| compound | space group | system | method | remark | result |
|---|---|---|---|---|---|
| cubic W | Im-3m | Na diffusion by exchange with a vacancy, on the W sublattice, in a pair with one W vacancy | optB86b-vdW on r2SCAN geometries | the same calculation in r2SCAN missed its lab check on differences between solutes | diffusion activation energy at the equilibrium vacancy concentration 4.74 eV; diffusion activation energy at constant vacancy concentration 1.47 eV |
| dissociative attachment of a free electron to NbF₄(NCO) (gas phase, products NbF₃(NCO)⁻ and F) | - | - | r2SCAN-D4//ωB97X-D3(BJ) | not checked against measurements; a ground state's spin is unsure | thermochemical threshold at 0 K 3.83 eV |